{"compound": "PdCuIn4", "space_group": "I422", "method": "hybrid DFT (HSE06)", "remark": "doubtful: it includes the strain energy of another functional's geometry", "formation enthalpy [eV/atom]": -0.30}
{"compound": "In3Al2Sb5", "space_group": "I-4m2", "method": "PBEsol+D3", "remark": "doubtful: it includes the strain energy of another functional's geometry", "formation enthalpy [eV/atom]": -0.07}
{"compound": "CsSrF3", "space_group": "R-3c", "method": "DFT-LDA", "remark": "doubtful: it includes the strain energy of another functional's geometry", "formation enthalpy [eV/atom]": -3.65}
{"compound": "PSi", "space_group": "P63/mmc", "observed": "PSi (Cmc21): formation enthalpy -15 kcal/mol, or -0.325 eV/atom", "method": "HSE06+D3(BJ)", "formation enthalpy [eV/atom]": 0.02}